r²SCAN on r²SCAN+rVV10 geometries predicts that the 10-cation-layer rutile (P42/mnm) TiO2(001) slab in vacuum (2×2 supercell, 4 HCl adsorbed on each surface per 84 Å² cell) (remark: not checked against measurements) has a surface energy (mean of both faces, relative to the crystal and free HCl at 0 K) of 0.19 J/m² and an energy change from the bare film (per HCl taken up, negative if favorable) of -1.631 eV.
RPBE on r²SCAN+rVV10 geometries predicts that one W atom on free-standing graphene with a Stone-Wales defect (remark: the same calculation in r2SCAN+rVV10 missed its lab check) has a binding energy (at its deepest site, against the free atom, positive if bound) of 2.64 eV, an energy relative to the free atom (at the transition state for passing through) of 0.42 eV, an energy relative to an adatom on the pristine sheet (at its deepest site) of -2.59 eV and an energy relative to an adatom on the pristine sheet (at the transition state for passing through) of 0.47 eV.
PBEsol on HSE06 geometries predicts that a F-on-O substitution (F(O)) in corundum (Al2O3) (charge 0, spin 1/2, about C2 symmetry, nucleus: Al with 5 O at 1.82 to 2.02 Å, with the most spin, mean of 2 alike) (remark: this charge is never the stable one; the isotropic part lacks core polarization) has an isotropic ²⁷Al hyperfine coupling a of 528 MHz and an axial ²⁷Al hyperfine coupling b (A∥ = a + 2b) of 17.7 MHz.
RPBE//rev-vdW-DF2 predicts that the reaction MoF6* + SiCl3* → MoF5* + SiCl3F* on Si-terminated tetragonal MoSi2(112) (remark: the path may rise further; only an estimate, as no saddle converged; further bonds break past the saddle) has an activation barrier from the separately adsorbed reactants of 1.29 eV.
r²SCAN-D4//ωB97X-D3(BJ) gives the gas-phase dissociative electron attachment e⁻ + Al(nPr)Cl2 → Al(nPr)Cl + Cl⁻ (remark: not checked against measurements) a thermochemical threshold energy at 0 K of 1.44 eV.
optB88-vdW//r²SCAN+rVV10 predicts that the reaction O-H* + Hf(NMe2)4 → O-Hf(NMe2)3* + HNMe2 (Hf(NMe2)4 = tetrakis(dimethylamido)hafnium) at a full inhibitor layer of methanesulfonic acid (bound by MeSO3H + OH* → CH3SO3* + H2O; 3.4 per nm²), less one molecule per cell, on OH-terminated amorphous SiO2 (4.1 OH nm⁻²) (1.45 nm² surface unit cell) (remark: not checked against measurements; one patch of a glass that a learned potential made; the slab has a lower form) has a reaction energy (from the separated reactants to the adsorbed products) of -1.33 eV and a reaction energy (from the separated reactants to the separated products) of -0.86 eV.
TASK gives LaPd (space group Cmcm) (remark: not checked against measurements) a Fermi surface area summed over both spins of 25.4 Å⁻², a mean Fermi velocity of 6.25 ×10⁵ m/s and a density of states at the Fermi level of 0.668 states/(eV atom).
RPBE//rev-vdW-DF2 predicts that CH/Ir(111) (1.03 nm² surface supercell) has a mean formation energy per adsorbate (13.6 per nm², against CH4(g) and H2(g)) of 1.50 eV and a mean formation energy per adsorbate (15.5 per nm², against CH4(g) and H2(g)) of 1.66 eV.